DFT results

crystal  case  theory  remark  Φ_(surface+adsorbate) [eV]
p(2×2)-O/Ir(111) (0.25 ML, fcc hollow)  intact adsorbed MeOH, adsorbate coverage of 0.98 per nm²  r2SCAN on r2SCAN+rVV10 geometries  -  4.86
Ru(0001)-(2×2) with 0.25 ML of O in hcp sites  intact adsorbed SiCl4, adsorbate coverage of 0.99 per nm²  r2SCAN on r2SCAN+rVV10 geometries  at best metastable, as a reacted form is lower  4.70